Q: What does PBE give for a WC-type molybdenum monophosphide(11-20) slab (8.0 Å film)?
A: The vacuum work function is 4.62 eV.

Q: What does vdW-DF-cx give for an orthorhombic C3Ta2Zr(001) slab (Immm, No. 71) (4.8 Å film)?
A: The vacuum work function is 4.19 eV.